We ran GGA-PBEsol on F3ISn2 (#63) and found that its hole mass (harmonic mean over directions) is 0.563 m_e.
When barium zirconium hafnium oxide (Ba3Zr2HfO9) (#123) is calculated with SevenNet-0 (machine-learned potential) (remark: without LO-TO splitting), the highest zone-center phonon is 718 cm-1.